Q: What does GGA-PBEsol give for the band of the C-C stretch of CH3 bonded to C (mixed with the wag of CH2 bonded to C and Si; one mode per cell) at the reacting site after the step N-H* + Si(nPr)(OMe)3 → N-Si(nPr)(OMe)2* + MeOH on (0001)-oriented β-Si3N4 with 6.0 NH2 and 6.0 NH surface species per nm² (1.5 nm² surface cell) (remark: the product may have lower forms)?
A: The average length of the stretching bonds is 1.522 Å.

Q: What does r²SCAN+rVV10 give for the band of the Al-O stretch of OH bonded to two Al (mixed with the Al-O stretch of OH bonded to two Al and Ru; one mode per cell) at the reacting site after the step O-H* + Ru(EtCp)2 → O-Ru(EtCp)* + EtCpH on hydroxylated α-Al2O3(0001), with 15.3 bridging OH per nm² (1.4 nm² cell) (remark: the product may have lower forms)?
A: The average length of the stretching bonds is 1.826 Å and the bond-parallel Cartesian force constant k∥ between the two bonded atoms is 9.8 eV/Å².

Task: estimate the r²SCAN+rVV10 result for the band of the N-C stretch of CH2 bonded to C and N (mixed with the Si-N stretch of N bonded to two C and two Si; the 2nd highest in wavenumber of 3 such; one mode per cell) at the reacting site after the step Hf(NEtMe)4 → Hf(NEtMe)3* + NEtMe* on bare α-quartz SiO2(0001) reconstructed with surface Si-O-Si bridges (1.4 nm² surface cell) (remark: the product may have lower forms).
Answer: average length of the stretching bonds 1.563 Å and bond-parallel Cartesian force constant k∥ between the two bonded atoms 6.3 eV/Å²

Q: What does rev-vdW-DF2 give for the band of the symmetric Si-Cl stretch of Cl bonded to Si (mixed with the Si-Si stretch of SiH bonded to two Cl and Si; one mode per cell) at the reacting site after the step SiHCl3(g) → SiHCl2* + Cl* (at the two atoms of one dimer (bare Si and bare Si)) on Cl/Si(001)-(2×1) (fully covered apart from the reacting sites) (2.4 nm² surface cell) (remark: the product may have lower forms)?
A: The average length of the stretching bonds is 2.054 Å.

Q: What does rev-vdW-DF2 give for the band of the symmetric C-H stretch of CH3 bonded to Al (one mode per cell) at the reacting site after the step AlHMe2 → AlMe2* + H* on clean Mo(110) surface (1.1 nm² surface cell) (remark: the product may have lower forms)?
A: The average length of the stretching bonds is 1.103 Å.

Task: estimate the GGA-PBEsol result for the band of the O-H stretch of hydrogen-bonded OH bonded to Ga and In (the higher in wavenumber of 2 such; one mode per cell) at the reacting site after the step O-H* + O-WF5* → (O)2WF4* + HF (earlier: WF6 binds at O-H and loses F as HF) on amorphous InGaZnO4 with 6.9 OH/nm² (1.2 nm² surface cell) (remark: one small patch, and a learned potential made the glass; the product may have lower forms).
Answer: average length of the stretching bonds 0.987 Å

Task: estimate the r²SCAN+rVV10 result for the band of the Hf-O stretch of OH bonded to two Hf (one mode per cell) at the reacting site after the step O-H* + HfCl4 → O-HfCl3* + HCl on amorphous HfO2 with 6.7 OH/nm² (1.2 nm² surface cell) (remark: one small patch, and a learned potential made the glass; the product may have lower forms).
Answer: average length of the stretching bonds 2.098 Å and bond-parallel Cartesian force constant k∥ between the two bonded atoms 8.5 eV/Å²

Task: estimate the r²SCAN+rVV10 result for the band of the Hf-O stretch of O bonded to Hf and two W (mixed with the W-O stretch of O bonded to Hf and two W; one mode per cell) at the reacting site after the step HfCl4 → HfCl3* + Cl* on W(110), with half a layer of O in threefold hollows (2×1) (1.1 nm² cell) (remark: the product may have lower forms).
Answer: average length of the stretching bonds 1.974 Å, bond-parallel Cartesian force constant k∥ between the two bonded atoms 13.2 eV/Å² and relative contribution of the named vibration to the band 56 %

Task: estimate the GGA-PBEsol result for the band of the Mo-Cl stretch of Cl bonded to Mo (one mode per cell) at the reacting site after the step MoO2Cl2 → MoO2Cl* + Cl* on bare GaAs(110) (1.4 nm² cell) (remark: the product may have lower forms).
Answer: average length of the stretching bonds 2.229 Å

Task: estimate the r²SCAN+rVV10 result for the band of the symmetric C-H stretch of CH2 bonded to C and three Ru (one mode per cell) at the reacting site before the step Et* → CH2=CH2* + H* (earlier: Et is adsorbed alone) on clean Ru(0001) surface (1.0 nm² surface cell).
Answer: average length of the stretching bonds 1.152 Å and bond-parallel Cartesian force constant k∥ between the two bonded atoms 17.4 eV/Å²

Task: estimate the rev-vdW-DF2 result for the band of the antisymmetric Si-C stretch of CH3 bonded to Si (mixed with the rock of CH3 bonded to Si; one mode per cell) at the reacting site after the step O-H* + SiMe3(NMe2) → O-SiMe3* + HNMe2 on 2×1-reconstructed (100) face of germanium with each row consisting of identically oriented OH–Ge–Ge–H dimers (1.3 nm² surface cell) (remark: the product may have lower forms).
Answer: average length of the stretching bonds 1.873 Å

Task: estimate the rev-vdW-DF2 result for the band of the N-Si stretch of Si bonded to three C and N (mixed with the Ti-N stretch of N bonded to Si and five Ti; motion of the slab's own bonds; one mode per cell) at the reacting site after the step SiMe3Cl → SiMe3* + Cl* on clean TiN(100) slab (1.2 nm² surface cell) (remark: the product may have lower forms).
Answer: average length of the stretching bonds 1.780 Å